{"compound": "LaAlTaNbO8", "space_group": "#3", "method": "HSE12", "remark": "doubtful: it includes the strain energy of another functional's geometry", "mixing energy relative to LaAlTa2O8 and LaAlNb2O8 in the P2 structure [meV/atom]": -2.335}